DFT results

r²SCAN gives Hf24Os30Ga11 [I4/m, no. 87] a bulk modulus of 232 GPa.
HSE06 gives AlSb [P63mc, no. 186] a calculated band gap of 1.72 eV. In experiments on AlSb (sphalerite, F-43m), the band gap is 1.58 eV (300 K, indirect).
r²SCAN predicts that the (12-32) surface plane of ordered W0.875Mo0.125 [R-3m, no. 166] has a work function of 4.27 eV.
HSE06 predicts that CoGaAl2O6 [Cm, no. 8] has a calculated least direct gap of 4.37 eV and a calculated band gap with spin-orbit coupling of 4.05 eV.